{"compound": "CrSiS3", "space_group": "R-3, No. 148", "method": "r2SCAN+rVV10", "ΔEf [eV atom⁻¹]": -0.8}
{"compound": "PdAu2Al2", "space_group": "Cmc2_1, No. 36", "method": "r2SCAN", "atomic volume [Å3/atom]": 16}
{"compound": "Zr4Ni3Pd", "space_group": "Pmm2, No. 25", "method": "r2SCAN", "Bader partial charge averaged over Zr sites [e]": 1.49, "Bader partial charge averaged over Ni sites [e]": -1.44, "Bader partial charge averaged over Pd sites [e]": -1.66}
{"compound": "palladium(II) fluoride", "space_group": "P3_121, No. 152", "method": "r2SCAN shifted to the HSE06 gap", "index of refraction at 589 nm for light polarized perpendicular to the c-axis": 1.97, "real part of the refractive index for E ∥ c at 589 nm": 2.23}
{"compound": "CaPd7Sb2", "space_group": "I4/mmm, No. 139", "method": "r2SCAN", "average interband ε₂ between 800 and 2500 nm": 34}
{"compound": "C8H9F2N3O4", "space_group": "P21", "method": "r2SCAN+rVV10", "K0 [GPa]": 18}
{"compound": "Ca2ScNpN4", "space_group": "P2/m", "method": "HSE06", "computed Eg^dir [eV]": 1.70}
{"compound": "Cs4InAsCl12", "space_group": "P4/mmm, No. 123", "method": "r2SCAN+rVV10", "Bader partial charge averaged over Cs sites [e]": 0.87, "Bader partial charge averaged over In sites [e]": 1.72, "Bader partial charge averaged over As sites [e]": 1.83, "Bader partial charge averaged over Cl sites [e]": -0.59}
{"compound": "Ca6FeN5", "space_group": "P6_3/mcm, No. 193", "method": "r2SCAN shifted to the HSE06 gap", "static refractive index n(0)": 2.40, "high-frequency relative permittivity": 5.74, "refractive index n (λ = 589 nm)": 2.17, "long-wavelength birefringence": 0.308, "birefringence at 589 nm": 0.426, "lowest photon energy with direct absorption coefficient α_dir ≥ 1 μm⁻¹ [eV]": 1.63}
{"compound": "Y5IrIn4", "space_group": "P4/mmm, No. 123", "method": "r2SCAN", "d ln M/d ln V": 1.29, "bulk modulus [GPa]": 69.0}
{"compound": "ordered In0.75Ga0.25Sb", "space_group": "I-42m, No. 121", "method": "r2SCAN+rVV10", "effective mass of holes in the a–b plane [mₑ]": 0.32, "mh* (∥ c) [mₑ]": 0.32}
{"compound": "LiSiB6", "space_group": "Cmce", "method": "r2SCAN", "energy above the convex hull [meV/atom]": 0.0, "cohesive energy [eV atom⁻¹]": 5.65, "density [g/cm3]": 2.35}